Computed values

At the DFT-LDA level, Sb2Se3 [Pnma] shows a computed direct band gap of 0.766 eV. In the lab, it shows a smallest direct gap of 1.17 eV (orthorhombic, 298 K). According to GGA-PBEsol, a (100) slab of bismuth oxyselenide (Bi2O2Se) [I4/mmm] (3.9 Å thick layer) has a γ_surf of 0.43 J/m². At the r2SCAN meta-GGA level, potassium tetrathioantimonate (K3SbS4) [I-43m] shows a static dielectric constant ε_0 of 7.9. According to MEAM (force field), MnCoNi2 [Pmmm] (remark: not the ground state) has a polycrystalline shear modulus in the Voigt-Reuss-Hill approximation of 72.24 GPa, an E_VRH of 191.4 GPa, a ν (Hill average) of 0.325, a longitudinal sound speed in the polycrystalline material of 5.726 km s⁻¹, a v_t (polycrystal) of 2.918 km s⁻¹ and a Debye temperature from elastic wave velocities of 433.6 K. According to DFT-LDA, a WC-type niobium(III) nitride(11-20) slab (10.2 Å thick layer) has a workfunction of 4.31 eV. In experiments on NbN (phase not stated), the work function is 3.92 eV. At the r2SCAN meta-GGA level, a sheet of HfVTe4 [P2/m] (2 layers thick) shows a magnetic moment of 0.26 μ_B/atom. According to r2SCAN meta-GGA, an AgCu2(10-10) slab [P-3m1] (7.0 Å thick layer) (remark: doubtful: the k-mesh, or the interpolation on it, may be too coarse) has a DOS within ~0.2 eV of E_F of 0.264 states/eV per atom. According to GGA-PBE, W2GeSi3 [Amm2] has a V/N of 14.1 A^3/atom. At the GGA-PBE level, a CdSnTe3(11-20) slab [R3m] (8.8 Å thick layer) shows an average distance from each atom to its closest neighbor of 2.869 Å, a slab thickness between the outermost nuclei of 8.223 Å and a closest atom–atom distance of 2.799 Å. According to DFT-LDA, the neutral point defect Li_Y in monoclinic LiYO2 [P21/c] (cell size N_atoms = 32) has a net μ_spin per cell of 1.98 μB and a highest spin moment of any atom of 0.203 μB. At the r2SCAN meta-GGA level, a W3GeSi5(010) slab [Fmm2] (20.7 Å thick layer) shows a DOS within ~0.2 eV of E_F of 0.327 states/eV per atom. At the LDA+U level, LiSbTiSnO6 [R3] shows a hole conductivity effective mass (directional harmonic mean) of 1.192 m_0. At the optB88-vdW level, a sheet of In2SeS [P3m1] (2 layers thick) shows a cleaving energy of 0.31 J/m². At the HSEsol level, a Pb2SSe(100) slab [Pmn21] (4.3 Å thick layer) shows a CBM depth below vacuum of 3.05 eV. At the GGA-PBE level, ZrTi4N5 [I4/m] shows a lattice constant a of 6.841 Å, a lattice parameter c of 4.347 Å, a volumetric mass density of 5.759 g cm⁻³, an average distance from each atom to its closest neighbor of 2.104 Å and a closest atom–atom distance of 2.086 Å. According to PET-OMAD-S+D3(BJ) (machine-learned potential), Mg4AsBr3Cl2 [P-62m] has an E_f of -1.40 eV/atom. At the GGA-PBEsol level, a (001) slab of iridium(IV) oxide (IrO2) [P42/mnm] (8.0 Å thick layer) shows a workfunction of 5.11 eV. At the GGA-PBE level, a (110) slab of orthorhombic tridymite (silicon(IV) oxide) [C2221] (13.1 Å thick layer) shows a valence band maximum below the vacuum level of 6.46 eV. When SiO2 (amorphous) is measured, the ionisation energy is 9.4 eV. At the PBE+D3(BJ) level, the neutral point defect V_Te (site 6 of 6) in BiSb3Te6 [Cm] (vs. pure elements, 30 atoms/cell) shows a ΔE_f of 1.87 eV. At the PET-OMAD-S (machine-learned potential) level, the neutral point defect V_Zr in C49 zirconium disilicide (Si-rich limit, 30-atom supercell) shows a ΔE_f of 1.61 eV. At the PW91 level, a (0001) film of Te (about 12 Å thick, with S for the outermost Te) shows a computed bandgap of 0.00 eV. At the PBEsol+U level, N substituting for O in Ba2ZrTiO6 [Fm-3m] (16.7% N) shows a net μ_spin per cell of 1 μB and a highest spin moment of any atom of 0.594 μB. At the PET-OMat-S+D3(BJ) (machine-learned potential) level, the point defect Al_Ga (site 1 of 4) in Ga4Se3S [P3m1] (substitution level 1/16) shows a substitution energy of -0.45 eV. At the GGA-PBE level, Ga substituting for Sb in TiSb2 [I4/mcm] (1 in 16) shows a DOS within ~0.4 eV of E_F of 0.454 states/eV per atom.